[rev-vdW-DF2//r2SCAN+rVV10] hydroxylated wurtzite ZnO(0001) (5.6 bridging OH nm⁻²), reaction O-H* + GaCl3 → O-GaCl2* + HCl (first ligand exchange), cell cross-section 1.08 nm² parallel to the surface (remark: not checked against measurements; the polar slab has an unscreened field): adsorption energy before reaction (negative if bound) = -2.69 eV, overall reaction energy, from separated reactants to separated products = -1.18 eV, ΔE_rxn from the separated reactants to the adsorbed products, prior to desorption = -1.64 eV, energy cost of desorbing the gaseous product from the surface = 0.45 eV
[DD-r2SCAN] monoclinic HfO2 (P2_1/c, No. 14), Li substitutional on Hf (Li_Hf), total magnetic moment 2 μB for q = +1 and 1 μB for q = 0 (remark: the same atoms are lower as another defect; from an extrapolated curve; such values missed their lab check): E(q = +1, Req of q = 0) − E(q = +1, Req of q = +1) = 1.37 eV, dimensionless Huang–Rhys coupling constant S for the defect relaxing in charge state +1 from its charge 0 geometry = 36
[transition-state theory with Eckart tunneling on r2SCAN-D4//ωB97X-D3(BJ)] gas-phase NH3 activation by RhCl(PF3) through oxidative addition to yield RhH(NH2)Cl(PF3) (remark: the same calculation in ωB97M-V missed its lab check on rates; needs a change of spin, so may be far slower; may be far slower at low pressure): decadic logarithm of the infinite-pressure rate coefficient in cm³ s⁻¹ molecule⁻¹ for the singlet route at 100 °C = -10.2, decadic logarithm of the infinite-pressure rate coefficient in cm³ s⁻¹ molecule⁻¹ for the singlet route at 200 °C = -10.9, decadic logarithm of the infinite-pressure rate coefficient in cm³ s⁻¹ molecule⁻¹ for the singlet route at 300 °C = -11.3, decadic logarithm of the infinite-pressure rate coefficient in cm³ s⁻¹ molecule⁻¹ for the singlet route at 400 °C = -11.5
[PBEsol on rescaled r2SCAN geometries] Nb (Im-3m) (remark: not checked against measurements): bulk Sharvin conductance per unit area in the [001] direction at 300 K = 1.98 ×10¹⁵ S/m²
[PBE0-D3(BJ)//ωB97X-D3(BJ)] product complex of the gas-phase silylation IrCp(CO)2 + SiH4 → Ir(SiH3)(CO)2 + CpH, in the singlet electronic state (remark: not checked against measurements): enthalpy change from the free reactants at 298 K = -39.0 kJ mol⁻¹
[r2SCAN+rVV10] wurtzite-type Al0.75Y0.25N(0001) capacitor with Si-terminated CoSi2(111) electrodes at zero bias, 8 cation planes thick, ordered alloy with zigzag chains of the rarer cation, fluorite-type CoSi2 strained to fit the film, abrupt single-domain model, planes counted from the interface that the polarization points away from (remark: not checked against measurements; an electrode reconstructed): Bader charge averaged over the cations in cation plane 7 = 2.28 e, Bader charge averaged over the cations in cation plane 8 = 2.19 e
[optB88-vdW//rev-vdW-DF2] reaction between surface-bound AlBr and H that leaves Al and HBr adsorbed on the (110) plane of tungsten (remark: the same calculation in rev-vdW-DF2 missed its lab check; probably too high; no saddle, and the path may rise further): E_max(proposed path) − ΣE(separately adsorbed reactants) = 2.25 eV
[rev-vdW-DF2 with HSE06 band edges] rutile SnO2 (P4_2/mnm, No. 136), interstitial W (W_i), Δμi = 0 for all elements, relative to the elemental phases (remark: a lower state may be missing; an unsure finite-size correction; not checked against measurements): formation energy with the Fermi level at midgap = -0.27 eV, most stable charge state with the Fermi level at midgap = 4 e
[PBEsol] RP-phase Sr3Ti2O7 co-doped with 2 La and 2 Na at the Sr site per 2 f.u., lowest arrangement found, stress-free, space group Cc, the ideal Ruddlesden-Popper cell's axes a ≤ b, single domain at 0 K and fixed strain (remark: the same calculation in r2SCAN+rVV10 missed its lab check; a very soft mode makes the permittivity uncertain along one axis; the cell is polar, so this may be a frozen ferroelectric's response): smallest principal component of the static permittivity tensor = 18.0, middle principal value of the diagonalised static permittivity tensor = 79.7, static dielectric constant εs (largest principal component) = 97.0
[rev-vdW-DF2] Co(0001) surface step EtC₅H₄(a) + O(a) → cyclo[C(CHCH3)CHCHCHCH](a) + OH(a) (remark: not checked against measurements): reaction energy for separately adsorbed reactants and products = 0.12 eV
[r2SCAN ΔSCF on r2SCAN+rVV10 geometries] amorphous Al2O3 with a surface OH density of 7.2 nm⁻², O atom (bonded to H and C, and to Al of the surface) of intact adsorbed MeOH, at a coverage of 0.90/nm² (remark: one small patch, and a learned potential made the glass; the surface is metastable, as it has a lower form): EB(O 1s) (adsorbate-free surface E_vac = 0, calibrated to one experimental line) = 539.91 eV, O 1s binding energy shift relative to the substrate peak = 3.88 eV, initial-state contribution to the O 1s core-level shift relative to the substrate peak = 2.79 eV, screening component of the substrate-referenced oxygen 1s binding-energy shift = 1.09 eV
[transition-state theory on rev-vdW-DF2//r2SCAN+rVV10] bare Cu(111), CF3C2H4SH adsorbed, 0.88 nm² cell (remark: this method missed its lab check on desorption): Arrhenius activation energy for molecular desorption (250 °C) = 0.65 eV, log10 of the molecular desorption rate constant in s⁻¹ at 150 °C = 9.7, log10 of the molecular desorption rate constant in s⁻¹ at 250 °C = 11.2, log10 of the molecular desorption rate constant in s⁻¹ at 350 °C = 12.2, log10 of the molecular desorption rate constant in s⁻¹ at 450 °C = 12.9
[rev-vdW-DF2] elementary step CH2CHCHC* + * → CHCHCHC* + H* on Ir(111) (remark: not checked against measurements): reaction energy for separately adsorbed reactants and products = -0.04 eV
[r2SCAN] Si2ON2 (Cmc21), Rh on Si's site: distance between Rh and its nearest neighbor O in the +1 charge state = 1.82 Å, Rh displacement from the ideal lattice site, charge state +1 = 0.21 Å, distance between Rh and its nearest neighbor O in the 0 charge state = 1.91 Å, Rh displacement from the ideal lattice site, charge state 0 = 0.29 Å, distance between Rh and its nearest neighbor N in the -3 charge state = 2.04 Å, Rh displacement from the ideal lattice site, charge state -3 = 0.69 Å
[r2SCAN+rVV10] wurtzite-type Al0.67Sc0.33N(0001) capacitor with Ir-terminated IrAl(001) electrodes at zero bias, t = 8 cation layers, ordered zigzag chains of minority cations, IrAl (CsCl type) strained to film, monodomain, abrupt interfaces (remark: not checked against measurements; the electrode is strained by up to 5.7%): polarisation along the film normal at mid-thickness as a proportion of its bulk value = 97 %
[LDA on rescaled PBEsol geometries] Ru(10-11) (P6_3/mmc, No. 194), unreconstructed terrace terminated by two closely spaced atomic layers (remark: not checked against measurements): WF = 5.30 eV; vs experiment: Ru (hexagonal close packed, P63/mmc): work function = 4.71 eV
[DD-PBE0] H_O (one H on an O site) in amorphous In-Ga-Zn oxide with In:Ga:Zn = 4:1:1, avg. over sites (remark: a learned potential made the glass; not checked against measurements; leaves out levels buried in the valence band, so may be too shallow; some of its traps are shallow in r2SCAN, and may ionise in a larger cell): occupied KS defect level relative to the CBM, charge state -1 = -1.41 eV
[rev-vdW-DF2] CH3CHC(ads) → CH2CHC(ads) + H(ads) on NiSi(111) with mixed Ni/Si termination (remark: not checked against measurements): reaction energy for separately adsorbed reactants and products = -0.06 eV
[PBEsol] polar orthorhombic Hf0.5Zr0.5O2 (space group 29) with cation-site Yb at 18.8% and compensating O vacancies on 4.69% of the O sublattice, fully relaxed (zero stress), one Hf13Zr13Yb6O61 SQS realization, single ferroelectric domain, Voigt axes 1 ∥ long lattice vector and 3 ∥ P counted from fluorite (remark: not checked against measurements; the polar phase is strongly distorted): e33 = -0.42 C m⁻², e31 = 0.26 C m⁻², e32 = -0.59 C m⁻², e15 = 0.22 C m⁻², e24 = 0.83 C m⁻²
[r2SCAN] amorphous In-Zn mixed oxide with a molar In-to-Zn ratio of 5:1, O atom (bonded to 3 In and 1 Zn; 3.91 Å from the defect) at interstitial H (charge -1; as H on metal; nearest metals In at 1.8 Å, In at 2.6 Å, In at 2.7 Å, In at 3.0 Å and In at 3.1 Å) (remark: not checked against measurements; a learned potential made the glass; usually not the lowest form at this charge; without the cell's charged background, about 0.2 eV higher per unit of positive charge; with the core hole its sign may differ): initial-state O 1s core-level shift (CLS) from the mean O binding energy in the defect-free film = 0.13 eV, initial-state oxygen 1s core-electron binding energy minus that of the same atom without the defect = -0.08 eV
[optB88-vdW on rev-vdW-DF2 geometries] clean anatase TiO2(101) surface, ordered monolayer of the carboxylic acid C19H38O2 (R-COOH → RCOO* + H*, R = octadecyl, H* on a surface anion) (remark: not checked against measurements; a small difference, which magnifies errors): reaction energy per additional molecule as coverage goes from 2.58 to 3.45 nm⁻² (negative if favourable) = -3.5 eV, reaction energy per additional molecule as coverage goes from 3.45 to 5.17 nm⁻² (negative if favourable) = -3.3 eV
[TASK on r2SCAN geometries] F-43m InP host with selenium incorporated at 3.12% of the phosphorus lattice positions (6.1×10²⁰ cm⁻³), periodic impurity array (q = 0), undoped r2SCAN+rVV10 latt. params., w/o SOC (remark: the same calculation in HSE06 missed its lab check; the sampled k-points may miss some valleys): Fermi level relative to the valence band maximum = 2.540 eV, absorption-edge blueshift = 0.802 eV, electron conductivity effective mass = 0.285 m_0, bare plasma energy = 1.72 eV
[DD-RSH-CAM] ordered In0.125Al0.875N (Cm, No. 8), interstitial As (As_i), alloy with ordered site occupancies: distance between As and its nearest neighbor N in the +3 charge state = 1.85 Å, distance between As and its nearest neighbor N in the +1 charge state = 1.72 Å, distance between As and its nearest neighbor N in the 0 charge state = 1.78 Å, distance between As and its nearest neighbor N in the -1 charge state = 1.85 Å
[r2SCAN] NaCl(211) (Fm-3m, No. 225), 16.0 Å thick slab, stepped cleavage, 7.92 × 9.69 Å surface cell, Cl atom 1.82 Å below the topmost atom: Bader charge = -0.87 e, closest Cl-Na contact = 2.681 Å
[HSE06] 4H-SiC (P6_3mc, No. 186), interstitial Cr (Cr_i) (remark: a lower state may be missing; this method missed its lab check on levels): no-phonon line energy for electron trapping by the defect in charge state +2 = 1.99 eV, lattice reorganization energy λ (e⁻ capture, initial q = +2) = 0.35 eV, mean energy of the phonons coupled to electron capture by a center of charge +2 = 96 meV, S (Huang–Rhys, lower bound) for e⁻ capture at q = +2 = 3.6, classical barrier for nonradiative electron capture in the +2 charge state = 1.95 eV, PL peak position for radiative electron capture by the +2 charge state = 1.65 eV
[HSE06 on r2SCAN geometries] a-In–Ga–Zn–O with cation ratio In:Ga:Zn = 2:1:1, O atom (bonded to 2 In and 1 Zn; 3.76 Å from the defect) at interstitial H (charge -1; as a hydroxyl; nearest metals Ga at 2.3 Å, Zn at 2.5 Å, In at 2.7 Å, In at 2.8 Å and Zn at 2.8 Å) (remark: such values missed their lab check; a learned potential made the glass; it may ionize in a larger cell; metals trap two of the electrons, and in HSE06 such forms are almost never as stable as charge +1; includes a lasting rearrangement of the glass): nuclear quadrupole coupling constant C_Q of ¹⁷O = 5.76 MHz
[r2SCAN] MgCu2 (Fd-3m, No. 227): a = 6.957 Å; vs experiment: a = 7.02 Å (Cu2Mg type)
[r2SCAN] InGaZnO4 in the amorphous state, Ga atom (neighbours O at 1.83, 1.84 and 1.92 Å; H at 1.62 Å; nearest metal In at 3.08 Å; 1.62 Å from the defect) at an O vacancy holding one H (charge +1; as H on metal; the missing O was bonded to 2 In and 1 Ga; nearest metals Ga at 1.8 Å, In at 2.2 Å, In at 3.0 Å, Ga at 3.7 Å and Ga at 3.7 Å) (remark: not checked against measurements; a learned potential made the glass; without the cell's charged background, about 0.2 eV higher per unit of positive charge; with the core hole its sign may differ): initial-state Ga 1s core-level shift (CLS) from the mean Ga binding energy in the defect-free film = 0.44 eV, initial-state gallium 1s core-electron binding energy minus that of the same atom without the defect = 0.46 eV
[rev-vdW-DF2] the reaction CHCHCHCH(C)O* + O* → CHCCHCH(C)O* + OH* on Mo(111) (remark: this method missed its lab check): reaction barrier referenced to the separately adsorbed reactants = 1.66 eV
[G₀W₀@r2SCAN + r2SCAN relaxation energies] C (Fd-3m, No. 227), substitutional F atom (F_C) (remark: a lower state may be missing; the host's gap may be too narrow; not converged with the cell's size; not checked against measurements): ε(0/+) − Ev = 2.00 eV
[ωB97M-V/C-PCM//B3LYP-D4 with no outer waters and a literature proton hydration energy] aqueous half-reaction [Cu(NO3)2(H2O)4] + e⁻ ⇌ [Cu(NO3)2(H2O)2]⁻ + 2 H2O, ligand, in any protonation state: nitrate (remark: the same calculation in ωB97M-V/SMD missed its lab check): standard-state reduction potential referenced to SHE = 0.67 V
[PBE0-D3(BJ) on r2SCAN+rVV10 geometries] low-density SiO2 glass, reaction Si-O + H2O → Si-OH + H-O of one molecule with one Si-O bond, one 1.63 Å bond screened for low saddle-point and product energies, nearest neighbours 4 O for the attacked Si and 2 Si for the leaving O, whose bond angle is 160° (remark: not checked against measurements; the glass is a bond-switching model): pre-reactive complex energy relative to the separated reactants (free molecule and empty glass) = -0.48 eV